First-principles data

bare Ru(0001) surface relative to amorphous HfO2 with 6.7 OH nm⁻², initial uptake of tetrakis(tert-butoxo)hafnium after the inhibitor butanal (100 Pa; a layer with a one-molecule gap in each cell wherever it stays), partial pressure of the precursor: 10 Pa by transition-state theory on r2SCAN+rVV10 (no better than guessing on published processes) (remark: this method missed its lab check on sticking probabilities; first steps on ideal surfaces, not a film's selectivity; one patch of a glass that a learned potential made; this approach missed its lab check on selectivity; uptake on HfO2 is rough; uptake on Ru(0001) may be too high) -> log10(R_Ru(0001)/R_HfO2) for uptake at 150 °C -4.1, log10(R_Ru(0001)/R_HfO2) for uptake at 250 °C -5.2, log10(R_Ru(0001)/R_HfO2) for uptake at 350 °C -5.8